Within rev-vdW-DF2, Cl4Hf (P2/c) (biaxially strained by -2% in the (001) plane) is found to have an average electron effective mass of 2.39 m0.
Within HLE17, SnSr3Te4 (Pmm2) is found to have an average electron effective mass of 0.39 m0.
BaO12Sc2Te4 (P-1) was studied in DFT-r2SCAN, where its average electron effective mass equals 1.39 m0.
Within DFT-HSE06, LiHf2N3 (P-3m1) is found to have an average electron effective mass of 0.58 m0.
Within DFT-r2SCAN, C38H22 (P2_1/c) (at a pressure of 1 GPa) (remark: doubtful) is found to have an average electron effective mass of 2.84 m0.
Within PBEsol+U, In2S2SeTeZn (P1) is found to have an average electron effective mass of 0.13 m0.
Within DFT-PBEsol, GaIn4N6Sc (P3) is found to have an average electron effective mass of 0.15 m0.
Within DFT-r2SCAN, CdHgTe8Zn6 (Cm) is found to have an average electron effective mass of 0.10 m0.